DFT results

* tetragonal VRh4Zn2In (space group P4/mmm, #123): r2SCAN interband ε2 (0.5 eV) 39, interband ε2 (0.75 eV) 29, interband ε2 (1 eV) 27, interband ε2 (1.25 eV) 27, interband ε2 (1.5 eV) 27, interband ε2 (2 eV) 34
* SrLaNi2Sn4 (space group Amm2): r2SCAN interband ε2 (0.5 eV) 42, interband ε2 (0.75 eV) 31, interband ε2 (1 eV) 18, interband ε2 (1.25 eV) 16, interband ε2 (1.5 eV) 15, interband ε2 (2 eV) 15
* orthorhombic Hf3Ni (space group Cmcm, #63): r2SCAN interband ε2 (3 eV) 16, interband ε2 (5 eV) 8.2
* La2Pd2Pt4P (space group I4/mmm): r2SCAN interband ε2 (0.5 eV) 38, interband ε2 (0.75 eV) 53, interband ε2 (1 eV) 33, interband ε2 (1.25 eV) 23, interband ε2 (1.5 eV) 24, interband ε2 (2 eV) 12
* rock-salt terbium monosulfide: r2SCAN interband ε2 (3 eV) 1.0, interband ε2 (5 eV) 3.0
* hexagonal Mg2Ag (space group P-62m, #189): r2SCAN interband ε2 (0.5 eV) 104, interband ε2 (0.75 eV) 61, interband ε2 (1 eV) 39, interband ε2 (1.25 eV) 24, interband ε2 (1.5 eV) 18, interband ε2 (2 eV) 24
* tetragonal Ca2RuInN (space group P4/mmm, #123): r2SCAN interband ε2 (0.5 eV) 23, interband ε2 (0.75 eV) 54, interband ε2 (1 eV) 35, interband ε2 (1.25 eV) 28, interband ε2 (1.5 eV) 29, interband ε2 (2 eV) 16
* tetragonal Sr2Pt3InSi4 (space group P-4m2, #115): r2SCAN interband ε2 (0.5 eV) 62, interband ε2 (0.75 eV) 31, interband ε2 (1 eV) 20, interband ε2 (1.25 eV) 18, interband ε2 (1.5 eV) 18, interband ε2 (2 eV) 10
* tetragonal Pd2CuAgAu4 (space group P4/mmm, #123): r2SCAN interband ε2 (0.5 eV) 36, interband ε2 (0.75 eV) 11, interband ε2 (1 eV) 7.3, interband ε2 (1.25 eV) 12, interband ε2 (1.5 eV) 14, interband ε2 (2 eV) 13
* La2MgAg3In4 (space group P-4m2): r2SCAN interband ε2 (3 eV) 11, interband ε2 (5 eV) 5.2
* orthorhombic Ca3RhCu (space group Pmmn, #59): r2SCAN interband ε2 (0.5 eV) 43, interband ε2 (0.75 eV) 31, interband ε2 (1 eV) 25, interband ε2 (1.25 eV) 19, interband ε2 (1.5 eV) 16, interband ε2 (2 eV) 13
* SrCaAu2In4 (space group Amm2): r2SCAN interband ε2 (3 eV) 13, interband ε2 (5 eV) 4.2
* SrGa2Al4 (space group Cmmm): r2SCAN interband ε2 (0.5 eV) 62, interband ε2 (0.75 eV) 35, interband ε2 (1 eV) 31, interband ε2 (1.25 eV) 38, interband ε2 (1.5 eV) 38, interband ε2 (2 eV) 32
* TaCoGe (space group Pnma): r2SCAN interband ε2 (0.5 eV) 37, interband ε2 (0.75 eV) 39, interband ε2 (1 eV) 39, interband ε2 (1.25 eV) 44, interband ε2 (1.5 eV) 29, interband ε2 (2 eV) 24
* rhombohedral ZnMnN (space group R3m, #160): r2SCAN interband ε2 (3 eV) 13, interband ε2 (5 eV) 8.3
* Heusler Pd2TiIn: r2SCAN interband ε2 (0.5 eV) 43, interband ε2 (0.75 eV) 49, interband ε2 (1 eV) 30, interband ε2 (1.25 eV) 18, interband ε2 (1.5 eV) 18, interband ε2 (2 eV) 16